Relaxed structures from a DFT study of the reaction O-SiH2(NEt2)* + H2O2 → O-SiH2(OOH)* + HNEt2 (co-reactant's ligand exchange; following O-H* + SiH2(NEt2)2 → O-SiH2(NEt2)* + HNEt2; the grafted Si is bonded to one O of the surface) on α-cristobalite SiO2(101) with 4.9 single silanols per nm²

They can include metastable forms, forms that only their symmetry keeps from distorting, and reference structures, such as a clean host or a free molecule. Many lattices were held, and may come from another functional. Learned potentials proposed many of the starting structures, and made any amorphous part.

A slab (4 C, 29 H, 1 N, 66 O and 33 Si atoms), relaxed in r2SCAN+rVV10 with the first 40 atoms held:
133
Lattice="12.8567 0 0 -2.0524 12.6918 0 0 0 27.5" pbc="T T F"
H 7.08 2.814 6
H 3.353 5.987 6
H -0.375 9.16 6
H 8.755 12.333 6
H 1.73 0.184 6.474
H 10.859 3.357 6.474
H 7.132 6.53 6.474
H 3.405 9.703 6.474
O 5.86 1.102 7.332
O 2.133 4.275 7.332
O 11.262 7.448 7.332
O 7.535 10.621 7.332
Si 6.589 2.542 7.355
Si 2.862 5.715 7.355
Si -0.866 8.888 7.355
Si 8.264 12.061 7.355
Si 2.254 0.294 7.843
O 9.266 0.518 7.774
Si 11.383 3.467 7.843
O 5.539 3.691 7.774
Si 7.656 6.64 7.843
O 1.812 6.864 7.774
Si 3.929 9.813 7.843
O 10.942 10.037 7.774
O 0 2.816 7.898
O 9.129 5.989 7.898
O 5.402 9.162 7.898
O 1.675 12.335 7.898
Si 5.232 0.017 8.345
O 2.383 1.84 8.29
Si 1.505 3.19 8.345
O 11.512 5.013 8.29
Si 10.634 6.363 8.345
O 7.785 8.186 8.29
Si 6.907 9.536 8.345
O 4.058 11.358 8.29
O 7.806 2.577 8.414
O 4.078 5.75 8.414
O 0.351 8.923 8.414
O 9.48 12.096 8.414
Si 9.109 1.722 8.849
Si 5.378 4.889 8.844
Si 10.771 11.237 8.848
O 10.409 2.68 8.863
O 6.677 5.849 8.866
Si 1.654 8.064 8.858
O 2.952 9.024 8.866
O -0.773 12.184 8.87
O 5.268 0.652 9.831
O 1.54 3.818 9.833
O 10.691 7.021 9.815
O 6.878 10.173 9.835
O 5.192 4.248 10.314
O 10.485 10.664 10.331
O 8.944 1.156 10.35
O 1.5 7.477 10.36
O 9.2 5.361 11.179
Si 10.003 6.764 11.243
O 1.756 11.682 11.221
Si 4.603 0.405 11.278
O 0.107 2.134 11.25
Si 0.885 3.555 11.279
O 5.433 8.585 11.342
Si 6.254 9.982 11.314
O 3.587 1.618 11.62
O -0.136 4.761 11.62
O 8.986 7.968 11.573
O 5.294 11.212 11.714
Si 5.695 4.509 11.829
Si 11.028 10.832 11.843
Si 9.425 1.405 11.877
Si 1.949 7.702 11.904
O -0.361 10.173 11.92
O 10.878 0.756 12.148
O 7.169 3.905 12.091
O 5.805 6.09 12.096
O 9.592 2.979 12.218
O 3.414 7.108 12.227
Si 8.706 4.322 12.325
O 2.015 9.273 12.267
Si 1.137 10.628 12.286
O -1.671 12.386 12.254
O 5.722 0.408 12.442
Si 12.436 1.09 12.381
O 2.036 3.569 12.419
O 11.151 6.749 12.386
Si 4.985 7.445 12.406
O 7.462 9.962 12.392
Si -0.377 5.9 12.747
Si 8.752 9.066 12.741
O 8.332 0.724 12.834
Si 3.391 2.751 12.764
O 4.655 3.759 12.816
O 0.884 6.91 12.84
O 10.039 10.043 12.854
Si 5.06 12.353 12.857
O 8.91 5.037 13.783
O 1.1 11.321 13.755
O -0.17 1.755 13.851
O 5.31 7.899 13.93
H 9.806 4.969 14.146
H 6.247 8.039 14.139
O 8.401 8.293 14.136
H 1.933 11.72 14.085
H 0.732 1.682 14.192
O 3.101 2.09 14.223
O -0.712 5.197 14.182
H 8.702 7.377 14.21
H -0.349 4.316 14.331
O 4.935 11.787 14.338
H 3.665 9.78 14.376
H 3.804 1.597 14.662
H 1.506 9.2 15.148
H 2.726 7.963 15.342
Si 4.03 10.796 15.373
O 2.87 12.099 15.515
H 1.015 11.754 15.72
C 2.041 8.61 15.897
H 0.449 7.182 16.055
H 5.06 10.681 16.424
O 1.696 11.974 16.385
H 5.226 8.203 16.534
C 1.06 7.797 16.721
N 2.861 9.571 16.677
H 4.018 6.99 16.951
H 2.221 10.26 17.076
C 4.562 7.858 17.328
H 0.386 8.443 17.294
H 1.562 7.124 17.421
C 3.63 8.962 17.787
H 5.174 7.527 18.17
H 4.205 9.772 18.243
H 2.939 8.586 18.551

A slab (4 C, 29 H, 1 N, 66 O and 33 Si atoms), relaxed in r2SCAN+rVV10 with the first 40 atoms held:
133
Lattice="12.8567 0 0 -2.0524 12.6918 0 0 0 27.5" pbc="T T F"
H 7.08 2.814 6
H 3.353 5.987 6
H -0.375 9.16 6
H 8.755 12.333 6
H 1.73 0.184 6.474
H 10.859 3.357 6.474
H 7.132 6.53 6.474
H 3.405 9.703 6.474
O 5.86 1.102 7.332
O 2.133 4.275 7.332
O 11.262 7.448 7.332
O 7.535 10.621 7.332
Si 6.589 2.542 7.355
Si 2.862 5.715 7.355
Si -0.866 8.888 7.355
Si 8.264 12.061 7.355
Si 2.254 0.294 7.843
O 9.266 0.518 7.774
Si 11.383 3.467 7.843
O 5.539 3.691 7.774
Si 7.656 6.64 7.843
O 1.812 6.864 7.774
Si 3.929 9.813 7.843
O 10.942 10.037 7.774
O 0 2.816 7.898
O 9.129 5.989 7.898
O 5.402 9.162 7.898
O 1.675 12.335 7.898
Si 5.232 0.017 8.345
O 2.383 1.84 8.29
Si 1.505 3.19 8.345
O 11.512 5.013 8.29
Si 10.634 6.363 8.345
O 7.785 8.186 8.29
Si 6.907 9.536 8.345
O 4.058 11.358 8.29
O 7.806 2.577 8.414
O 4.078 5.75 8.414
O 0.351 8.923 8.414
O 9.48 12.096 8.414
Si 9.108 1.722 8.849
O 10.41 2.678 8.865
Si 5.376 4.89 8.855
O 6.68 5.846 8.866
Si 1.65 8.068 8.859
O 2.957 9.018 8.866
Si 10.775 11.238 8.852
O -0.773 12.188 8.868
O 5.276 0.633 9.836
O 1.547 3.831 9.822
O 10.67 7.002 9.825
O 6.915 10.154 9.835
O 5.172 4.302 10.348
O 10.522 10.677 10.345
O 8.931 1.16 10.352
O 1.448 7.536 10.374
O 0.102 2.131 11.21
O 9.157 5.349 11.195
O 1.752 11.641 11.215
Si 4.598 0.362 11.272
Si 0.876 3.556 11.255
Si 9.976 6.745 11.253
O 5.459 8.521 11.304
Si 6.258 9.931 11.29
O 3.574 1.575 11.586
O -0.157 4.755 11.578
O 8.975 7.962 11.59
O 5.272 11.166 11.614
Si 9.404 1.395 11.882
Si 5.635 4.507 11.888
Si 1.901 7.718 11.921
Si 11.034 10.854 11.87
O -0.353 10.215 12.012
O 10.869 0.778 12.148
O 7.117 3.91 12.127
O 3.369 7.1 12.159
O 9.525 2.964 12.255
O 5.734 6.072 12.26
O -1.686 12.412 12.284
O 5.734 0.37 12.428
Si 12.425 1.121 12.37
O 2.026 3.569 12.391
Si 8.655 4.32 12.351
O 11.12 6.71 12.399
Si 4.92 7.461 12.417
O 1.99 9.266 12.39
O 7.434 9.946 12.401
Si 1.16 10.657 12.37
Si 3.34 2.685 12.743
Si -0.4 5.861 12.736
O 8.335 0.642 12.825
O 4.603 3.695 12.838
O 0.843 6.892 12.838
Si 8.741 9.067 12.754
Si 5.059 12.28 12.77
O 10.015 10.063 12.851
O -0.184 1.843 13.816
O 8.871 5.041 13.803
O 1.233 11.475 13.766
O 5.106 8.073 13.906
H 0.728 1.801 14.144
O 2.995 1.927 14.143
O -0.695 5.094 14.146
H 3.23 0.987 14.186
H -0.438 4.162 14.19
H 9.77 4.982 14.159
H 8.651 7.382 14.225
H 6.008 8.234 14.212
O 8.422 8.319 14.164
O 4.957 11.553 14.194
H 1.816 11.146 14.495
H 11.189 8.392 14.773
H 0.802 8.648 14.905
H 2.21 6.943 15.001
O 2.952 10.649 15.57
H -0.987 7.023 15.659
C -1.139 8.104 15.685
Si 4.521 11.206 15.717
C 0.176 8.86 15.776
H -0.011 9.939 15.771
C 2.621 6.977 16.012
H 3.379 7.764 16.043
H 3.114 6.018 16.192
H 5.387 10.141 16.252
H 11.066 8.344 16.532
H 4.546 12.43 16.536
H 0.755 6.446 16.958
N 0.983 8.571 16.979
H 2.039 9.723 17.022
O 2.608 10.604 17.005
C 1.543 7.206 17.054
H 0.392 8.72 17.794
H 1.968 7.103 18.057

A slab (4 C, 29 H, 1 N, 66 O and 33 Si atoms), relaxed in r2SCAN+rVV10 with the first 40 atoms held:
133
Lattice="12.8567 0 0 -2.0524 12.6918 0 0 0 27.5" pbc="T T F"
H 7.08 2.814 6
H 3.353 5.987 6
H -0.375 9.16 6
H 8.755 12.333 6
H 1.73 0.184 6.474
H 10.859 3.357 6.474
H 7.132 6.53 6.474
H 3.405 9.703 6.474
O 5.86 1.102 7.332
O 2.133 4.275 7.332
O 11.262 7.448 7.332
O 7.535 10.621 7.332
Si 6.589 2.542 7.355
Si 2.862 5.715 7.355
Si -0.866 8.888 7.355
Si 8.264 12.061 7.355
Si 2.254 0.294 7.843
O 9.266 0.518 7.774
Si 11.383 3.467 7.843
O 5.539 3.691 7.774
Si 7.656 6.64 7.843
O 1.812 6.864 7.774
Si 3.929 9.813 7.843
O 10.942 10.037 7.774
O 0 2.816 7.898
O 9.129 5.989 7.898
O 5.402 9.162 7.898
O 1.675 12.335 7.898
Si 5.232 0.017 8.345
O 2.383 1.84 8.29
Si 1.505 3.19 8.345
O 11.512 5.013 8.29
Si 10.634 6.363 8.345
O 7.785 8.186 8.29
Si 6.907 9.536 8.345
O 4.058 11.358 8.29
O 7.806 2.577 8.414
O 4.078 5.75 8.414
O 0.351 8.923 8.414
O 9.48 12.096 8.414
Si 9.108 1.722 8.849
O 10.41 2.678 8.866
Si 5.376 4.89 8.855
O 6.68 5.846 8.866
Si 1.651 8.068 8.858
O 2.957 9.018 8.866
Si 10.775 11.238 8.852
O -0.773 12.188 8.868
O 5.277 0.633 9.836
O 1.546 3.83 9.822
O 10.671 7.001 9.825
O 6.915 10.154 9.835
O 5.172 4.303 10.348
O 10.522 10.676 10.345
O 8.932 1.161 10.352
O 1.448 7.536 10.373
O 0.1 2.13 11.212
O 9.159 5.345 11.194
O 1.752 11.64 11.216
Si 4.598 0.361 11.273
Si 0.875 3.554 11.256
Si 9.977 6.743 11.252
O 5.459 8.518 11.303
Si 6.258 9.929 11.29
O 3.575 1.574 11.586
O -0.158 4.753 11.581
O 8.973 7.959 11.589
O 5.271 11.163 11.617
Si 9.403 1.394 11.883
Si 5.635 4.506 11.889
Si 1.901 7.718 11.92
Si 11.034 10.852 11.87
O -0.353 10.214 12.012
O 7.117 3.91 12.128
O 10.869 0.776 12.15
O 3.369 7.099 12.156
O 9.524 2.962 12.26
O 5.734 6.071 12.262
O -1.687 12.41 12.285
O 5.733 0.368 12.429
Si 12.425 1.119 12.371
O 2.025 3.566 12.392
Si 8.655 4.319 12.351
O 11.12 6.708 12.4
Si 4.919 7.459 12.416
O 1.991 9.265 12.389
O 7.434 9.943 12.402
Si 1.16 10.655 12.37
Si 3.34 2.683 12.744
Si -0.399 5.861 12.737
O 8.334 0.64 12.824
O 4.602 3.694 12.838
O 0.843 6.892 12.836
Si 8.741 9.063 12.753
O 10.016 10.059 12.849
Si 5.059 12.278 12.772
O -0.184 1.84 13.818
O 8.87 5.043 13.802
O 1.234 11.473 13.767
O 5.102 8.073 13.905
H 0.727 1.796 14.147
O 2.995 1.925 14.144
O -0.692 5.098 14.15
H 3.234 0.986 14.187
H -0.434 4.166 14.196
H 9.768 4.985 14.159
H 8.646 7.374 14.218
H 6.004 8.235 14.212
O 8.426 8.314 14.164
O 4.957 11.556 14.198
H 1.814 11.143 14.497
H 11.167 8.413 14.78
H 0.783 8.633 14.895
H 2.189 6.923 14.986
O 2.956 10.646 15.574
H -1.026 7.036 15.667
C -1.16 8.119 15.69
Si 4.537 11.167 15.716
C 0.167 8.855 15.77
H -0.005 9.937 15.764
C 2.601 6.953 15.996
H 3.364 7.735 16.027
H 3.089 5.992 16.174
H 5.392 10.072 16.204
H 11.054 8.373 16.539
H 4.6 12.363 16.572
H 0.732 6.435 16.941
C 1.526 7.188 17.039
N 0.977 8.557 16.967
H 2.048 9.69 17.013
O 2.637 10.561 17.013
H 0.393 8.712 17.786
H 1.951 7.079 18.042

A slab (4 C, 29 H, 1 N, 66 O and 33 Si atoms), relaxed in r2SCAN+rVV10 with the first 40 atoms held:
133
Lattice="12.8567 0 0 -2.0524 12.6918 0 0 0 27.5" pbc="T T F"
H 7.08 2.814 6
H 3.353 5.987 6
H -0.375 9.16 6
H 8.755 12.333 6
H 1.73 0.184 6.474
H 10.859 3.357 6.474
H 7.132 6.53 6.474
H 3.405 9.703 6.474
O 5.86 1.102 7.332
O 2.133 4.275 7.332
O 11.262 7.448 7.332
O 7.535 10.621 7.332
Si 6.589 2.542 7.355
Si 2.862 5.715 7.355
Si -0.866 8.888 7.355
Si 8.264 12.061 7.355
Si 2.254 0.294 7.843
O 9.266 0.518 7.774
Si 11.383 3.467 7.843
O 5.539 3.691 7.774
Si 7.656 6.64 7.843
O 1.812 6.864 7.774
Si 3.929 9.813 7.843
O 10.942 10.037 7.774
O 0 2.816 7.898
O 9.129 5.989 7.898
O 5.402 9.162 7.898
O 1.675 12.335 7.898
Si 5.232 0.017 8.345
O 2.383 1.84 8.29
Si 1.505 3.19 8.345
O 11.512 5.013 8.29
Si 10.634 6.363 8.345
O 7.785 8.186 8.29
Si 6.907 9.536 8.345
O 4.058 11.358 8.29
O 7.806 2.577 8.414
O 4.078 5.75 8.414
O 0.351 8.923 8.414
O 9.48 12.096 8.414
Si 10.778 11.24 8.847
Si 9.107 1.721 8.853
O 10.409 2.676 8.865
Si 5.376 4.889 8.857
O 6.679 5.847 8.867
Si 1.646 8.068 8.857
O 2.96 9.01 8.868
O -0.773 12.191 8.868
O 5.297 0.653 9.822
O 1.549 3.831 9.823
O 10.676 7.002 9.824
O 6.914 10.127 9.855
O 5.176 4.299 10.349
O 10.542 10.67 10.338
O 8.932 1.156 10.357
O 1.39 7.542 10.364
O 0.117 2.122 11.204
O 9.208 5.314 11.196
O 1.859 11.586 11.181
Si 4.635 0.341 11.254
Si 0.897 3.542 11.264
Si 10.012 6.719 11.259
Si 6.309 9.889 11.332
O 5.521 8.477 11.373
O 3.567 1.512 11.574
O -0.13 4.733 11.621
O 8.996 7.92 11.62
O 5.309 11.102 11.702
Si -1.753 10.852 11.844
Si 9.428 1.369 11.885
Si 5.649 4.466 11.891
Si 1.909 7.685 11.892
O 3.372 7.017 11.985
O -0.28 10.218 11.956
O 10.898 0.746 12.122
O 7.144 3.891 12.102
O 9.545 2.933 12.278
Si 8.681 4.295 12.35
O 5.723 6.02 12.316
Si 1.235 10.632 12.347
O -1.633 12.408 12.261
O 5.787 0.393 12.39
Si 12.451 1.1 12.357
O 2.058 3.528 12.39
O 11.163 6.71 12.394
Si 4.882 7.397 12.405
O 2.046 9.224 12.387
O 7.497 9.901 12.438
Si 3.359 2.623 12.735
O 8.381 0.599 12.843
O 4.637 3.614 12.829
Si -0.37 5.856 12.764
Si 8.837 9.054 12.76
O 10.096 10.059 12.83
Si 5.076 12.272 12.794
O 0.888 6.868 12.853
O 1.293 11.474 13.723
O -0.174 1.805 13.812
O 8.876 5.032 13.797
O 4.874 7.948 13.921
H 3.185 0.883 14.096
H 0.736 1.763 14.145
O 3.022 1.842 14.128
H 9.768 4.978 14.17
O -0.708 5.131 14.183
H 8.677 7.373 14.242
O 8.657 8.341 14.222
H -0.41 4.218 14.286
H 5.495 8.62 14.286
O 4.868 11.609 14.251
H 1.905 11.255 14.519
H 1.002 9.104 15.111
H 3.531 9.316 15.172
H 7.34 8.949 15.267
O 6.444 9.129 15.632
H 5.87 0.726 15.735
Si 4.207 11.989 15.7
H 5.64 7.424 15.788
H 1.842 7.764 15.887
N 2.721 11.086 15.901
C 1.612 8.828 15.974
C 2.91 9.618 16.018
O 6.228 7.909 16.396
H 3.72 0.044 16.62
H 0.759 11.237 16.622
H 5.204 11.663 16.74
C 1.741 11.666 16.846
H 1.009 8.963 16.876
H 3.473 9.369 16.928
C 2.078 11.469 18.316
H 2.123 10.41 18.582
H 3.042 11.92 18.569
H 1.313 11.936 18.942

A slab (4 C, 29 H, 1 N, 66 O and 33 Si atoms), relaxed in r2SCAN+rVV10 with the first 40 atoms held:
133
Lattice="12.8567 0 0 -2.0524 12.6918 0 0 0 27.5" pbc="T T F"
H 7.08 2.814 6
H 3.353 5.987 6
H -0.375 9.16 6
H 8.755 12.333 6
H 1.73 0.184 6.474
H 10.859 3.357 6.474
H 7.132 6.53 6.474
H 3.405 9.703 6.474
O 5.86 1.102 7.332
O 2.133 4.275 7.332
O 11.262 7.448 7.332
O 7.535 10.621 7.332
Si 6.589 2.542 7.355
Si 2.862 5.715 7.355
Si -0.866 8.888 7.355
Si 8.264 12.061 7.355
Si 2.254 0.294 7.843
O 9.266 0.518 7.774
Si 11.383 3.467 7.843
O 5.539 3.691 7.774
Si 7.656 6.64 7.843
O 1.812 6.864 7.774
Si 3.929 9.813 7.843
O 10.942 10.037 7.774
O 0 2.816 7.898
O 9.129 5.989 7.898
O 5.402 9.162 7.898
O 1.675 12.335 7.898
Si 5.232 0.017 8.345
O 2.383 1.84 8.29
Si 1.505 3.19 8.345
O 11.512 5.013 8.29
Si 10.634 6.363 8.345
O 7.785 8.186 8.29
Si 6.907 9.536 8.345
O 4.058 11.358 8.29
O 7.806 2.577 8.414
O 4.078 5.75 8.414
O 0.351 8.923 8.414
O 9.48 12.096 8.414
Si 10.779 11.24 8.846
Si 9.107 1.722 8.852
O 10.41 2.676 8.865
Si 5.376 4.89 8.86
O 6.68 5.846 8.866
Si 1.644 8.066 8.856
O 2.958 9.01 8.868
O -0.772 12.191 8.868
O 5.299 0.653 9.822
O 1.55 3.831 9.824
O 10.689 7.003 9.821
O 6.906 10.118 9.86
O 10.542 10.672 10.338
O 8.934 1.158 10.357
O 5.182 4.314 10.359
O 1.374 7.533 10.356
O 0.124 2.116 11.204
O 9.215 5.311 11.186
O 1.864 11.584 11.181
Si 4.64 0.338 11.255
Si 0.9 3.538 11.264
Si 10.02 6.716 11.251
Si 6.307 9.874 11.343
O 5.528 8.461 11.393
O 3.571 1.507 11.578
O -0.132 4.725 11.625
O 9.002 7.92 11.598
O 5.314 11.093 11.719
Si -1.748 10.85 11.842
Si 9.431 1.372 11.884
Si 5.651 4.479 11.904
O 3.371 7 11.943
Si 1.911 7.669 11.879
O -0.275 10.218 11.952
O 10.9 0.749 12.122
O 7.148 3.901 12.11
O 9.547 2.936 12.279
Si 8.687 4.301 12.347
Si 1.244 10.616 12.337
O -1.632 12.405 12.268
O 5.791 0.387 12.393
Si 12.454 1.098 12.357
O 2.061 3.524 12.391
O 5.724 6.025 12.35
O 11.164 6.709 12.391
Si 4.861 7.395 12.43
O 2.049 9.21 12.367
O 7.508 9.896 12.439
Si 3.365 2.623 12.736
Si 8.847 9.047 12.743
O 8.385 0.603 12.842
O 4.642 3.61 12.831
Si -0.369 5.853 12.762
O 0.891 6.86 12.849
O 10.105 10.05 12.829
Si 5.083 12.271 12.799
O 1.309 11.443 13.726
O -0.169 1.804 13.813
O 8.899 5.048 13.788
O 4.746 7.969 13.921
H 3.192 0.881 14.093
H 0.744 1.77 14.137
O 3.028 1.839 14.13
H 9.798 4.995 14.146
O -0.717 5.13 14.182
H 8.693 7.333 14.186
O 8.679 8.302 14.196
H -0.413 4.22 14.287
O 4.883 11.636 14.269
H 5.463 8.363 14.463
H 1.931 11.214 14.496
H 1.271 8.957 15.042
H 7.391 8.858 15.158
H 3.725 9.328 15.454
O 6.531 9.082 15.595
Si 4.223 12.015 15.714
H 5.889 0.753 15.758
N 2.753 11.104 15.943
C 1.735 8.805 16.019
H 2.013 7.751 16.09
C 2.98 9.658 16.182
H 3.673 0.079 16.476
H 0.75 11.251 16.543
O 6.499 8.076 16.645
H 5.231 11.688 16.748
H 0.986 9.006 16.79
C 1.708 11.724 16.785
H 3.415 9.497 17.179
H 6.723 8.622 17.411
C 1.962 11.652 18.284
H 2.015 10.619 18.638
H 2.897 12.152 18.553
H 1.15 12.146 18.824

A slab (4 C, 29 H, 1 N, 66 O and 33 Si atoms), relaxed in r2SCAN+rVV10 with the first 40 atoms held:
133
Lattice="12.8567 0 0 -2.0524 12.6918 0 0 0 27.5" pbc="T T F"
H 7.08 2.814 6
H 3.353 5.987 6
H -0.375 9.16 6
H 8.755 12.333 6
H 1.73 0.184 6.474
H 10.859 3.357 6.474
H 7.132 6.53 6.474
H 3.405 9.703 6.474
O 5.86 1.102 7.332
O 2.133 4.275 7.332
O 11.262 7.448 7.332
O 7.535 10.621 7.332
Si 6.589 2.542 7.355
Si 2.862 5.715 7.355
Si -0.866 8.888 7.355
Si 8.264 12.061 7.355
Si 2.254 0.294 7.843
O 9.266 0.518 7.774
Si 11.383 3.467 7.843
O 5.539 3.691 7.774
Si 7.656 6.64 7.843
O 1.812 6.864 7.774
Si 3.929 9.813 7.843
O 10.942 10.037 7.774
O 0 2.816 7.898
O 9.129 5.989 7.898
O 5.402 9.162 7.898
O 1.675 12.335 7.898
Si 5.232 0.017 8.345
O 2.383 1.84 8.29
Si 1.505 3.19 8.345
O 11.512 5.013 8.29
Si 10.634 6.363 8.345
O 7.785 8.186 8.29
Si 6.907 9.536 8.345
O 4.058 11.358 8.29
O 7.806 2.577 8.414
O 4.078 5.75 8.414
O 0.351 8.923 8.414
O 9.48 12.096 8.414
Si 10.779 11.239 8.848
Si 9.109 1.722 8.852
O 10.409 2.678 8.864
Si 5.378 4.893 8.856
O 6.68 5.849 8.864
Si 1.644 8.063 8.85
O 2.954 9.014 8.87
O -0.772 12.191 8.867
O 5.248 0.635 9.835
O 1.548 3.837 9.821
O 10.672 7.021 9.816
O 6.923 10.133 9.848
O 1.379 7.484 10.333
O 10.564 10.663 10.34
O 8.948 1.157 10.357
O 5.199 4.322 10.358
O 0.145 2.123 11.217
O 9.223 5.34 11.2
Si 4.63 0.397 11.305
Si 0.895 3.558 11.262
Si 10.016 6.75 11.256
Si 6.297 9.932 11.321
O 1.809 11.663 11.328
O 5.48 8.539 11.381
O 3.6 1.595 11.644
O -0.158 4.733 11.606
O 8.995 7.946 11.623
O 5.322 11.176 11.642
Si 1.926 7.626 11.848
Si 9.453 1.387 11.881
Si 5.687 4.534 11.89
O 3.393 6.968 11.928
Si -1.746 10.848 11.852
O -0.283 10.191 12.001
O 10.92 0.758 12.124
O 7.168 3.928 12.117
O 9.573 2.954 12.255
O 5.783 6.094 12.294
O 2.069 9.178 12.284
O -1.61 12.405 12.256
O 5.816 0.453 12.399
Si 12.476 1.098 12.365
O 2.051 3.591 12.393
Si 8.711 4.316 12.354
O 11.178 6.749 12.381
Si 4.87 7.429 12.398
O 7.485 9.937 12.428
Si 1.246 10.564 12.373
Si -0.378 5.862 12.747
O 8.4 0.638 12.844
Si 3.377 2.743 12.768
O 4.656 3.727 12.843
O 0.91 6.837 12.835
Si 8.817 9.081 12.76
O 10.081 10.079 12.835
Si 5.096 12.304 12.781
O -0.143 1.789 13.825
O 8.926 5.033 13.807
O 4.782 7.97 13.912
O 1.408 11.228 13.852
H 0.763 1.737 14.165
O 3.017 2.078 14.21
H 9.83 5 14.153
O -0.751 5.149 14.165
O 8.612 8.38 14.223
O 4.916 11.587 14.203
H -0.381 4.273 14.328
H 8.654 7.415 14.262
H 5.348 8.686 14.282
H 3.617 1.41 14.562
H 1.525 10.63 14.595
H 7.735 12.186 14.905
H 7.248 9.034 15.2
H 5.685 0.542 15.543
H 10.667 0.932 15.45
O 6.358 9.244 15.563
H 8.254 1.327 15.714
Si 4.446 11.997 15.734
C 10.025 0.109 15.778
H 5.549 7.56 15.857
H 3.624 10.895 16.281
C 8.748 0.644 16.418
O 6.15 8.084 16.418
H 8.549 12.19 16.478
N 5.736 12.294 16.783
H 8.995 1.25 17.299
H 7.117 10.978 17.68
H 5.439 10.542 17.862
C 6.12 11.397 17.87
C 6.088 12.07 19.236
H 8.843 0.213 19.295
H 5.089 12.454 19.454
H 6.364 11.355 20.016

A slab (4 C, 29 H, 1 N, 66 O and 33 Si atoms), relaxed in r2SCAN+rVV10 with the first 40 atoms held:
133
Lattice="12.8567 0 0 -2.0524 12.6918 0 0 0 27.5" pbc="T T F"
H 7.08 2.814 6
H 3.353 5.987 6
H -0.375 9.16 6
H 8.755 12.333 6
H 1.73 0.184 6.474
H 10.859 3.357 6.474
H 7.132 6.53 6.474
H 3.405 9.703 6.474
O 5.86 1.102 7.332
O 2.133 4.275 7.332
O 11.262 7.448 7.332
O 7.535 10.621 7.332
Si 6.589 2.542 7.355
Si 2.862 5.715 7.355
Si -0.866 8.888 7.355
Si 8.264 12.061 7.355
Si 2.254 0.294 7.843
O 9.266 0.518 7.774
Si 11.383 3.467 7.843
O 5.539 3.691 7.774
Si 7.656 6.64 7.843
O 1.812 6.864 7.774
Si 3.929 9.813 7.843
O 10.942 10.037 7.774
O 0 2.816 7.898
O 9.129 5.989 7.898
O 5.402 9.162 7.898
O 1.675 12.335 7.898
Si 5.232 0.017 8.345
O 2.383 1.84 8.29
Si 1.505 3.19 8.345
O 11.512 5.013 8.29
Si 10.634 6.363 8.345
O 7.785 8.186 8.29
Si 6.907 9.536 8.345
O 4.058 11.358 8.29
O 7.806 2.577 8.414
O 4.078 5.75 8.414
O 0.351 8.923 8.414
O 9.48 12.096 8.414
Si 9.107 1.719 8.849
Si 10.781 11.242 8.84
O 10.407 2.678 8.865
Si 5.375 4.89 8.855
O 6.681 5.845 8.868
Si 1.647 8.068 8.855
O 2.959 9.012 8.868
O -0.772 12.194 8.867
O 5.301 0.66 9.818
O 1.552 3.843 9.819
O 10.653 6.989 9.835
O 6.911 10.121 9.859
O 8.942 1.121 10.34
O 5.169 4.293 10.344
O 10.567 10.664 10.329
O 1.394 7.533 10.358
O 0.108 2.151 11.194
O 1.894 11.59 11.197
Si 4.659 0.349 11.26
Si 0.902 3.56 11.261
O 9.206 5.35 11.289
Si 10.019 6.75 11.295
Si 6.307 9.873 11.341
O 5.53 8.457 11.364
O 3.58 1.508 11.585
O -0.116 4.756 11.629
O 9.034 7.972 11.669
O 5.306 11.087 11.715
Si -1.697 10.879 11.816
Si 9.459 1.341 11.859
Si 5.662 4.443 11.88
O 3.407 7 11.944
Si 1.947 7.673 11.875
O -0.238 10.219 11.946
O 10.929 0.717 12.097
O 7.149 3.835 12.064
O 9.578 2.914 12.212
O -1.562 12.44 12.202
Si 12.476 1.102 12.334
O 5.769 5.993 12.315
Si 1.28 10.615 12.348
O 5.82 0.411 12.385
O 2.065 3.531 12.385
Si 8.677 4.245 12.352
O 11.195 6.749 12.407
Si 4.913 7.367 12.405
O 2.093 9.213 12.362
O 7.5 9.908 12.443
Si 3.364 2.626 12.737
O 8.418 0.585 12.83
O 4.645 3.61 12.829
Si -0.344 5.881 12.769
Si 8.87 9.138 12.778
O 10.142 10.128 12.823
Si 5.099 12.273 12.794
O 0.927 6.875 12.854
O 1.34 11.419 13.748
O -0.156 1.776 13.803
O 8.801 4.843 13.868
O 4.932 7.948 13.903
H 3.219 0.906 14.131
H 0.756 1.743 14.13
O 3.017 1.857 14.134
H 9.699 4.953 14.211
O -0.697 5.178 14.196
H -0.351 4.291 14.349
O 8.744 8.516 14.29
O 4.892 11.653 14.266
H 1.957 11.175 14.522
H 5.538 7.543 14.569
H 9.579 8.387 14.75
H 1.394 8.856 15.017
H 7.657 5.727 15.155
H 7.457 7.889 15.296
H 3.855 9.329 15.337
H 5.807 0.733 15.74
O 6.752 7.334 15.696
Si 4.221 12.019 15.708
N 2.806 11.027 15.941
O 7.488 6.129 16.028
H 2.254 7.635 15.953
C 1.918 8.674 15.959
C 3.123 9.586 16.108
H 1.617 12.609 16.596
H 0.835 11.04 16.655
H 5.253 11.76 16.737
H 1.205 8.788 16.78
C 1.778 11.558 16.862
H 3.605 9.41 17.08
C 2.122 11.449 18.341
H 3.053 11.973 18.573
H 2.234 10.409 18.655
H 1.327 11.894 18.943
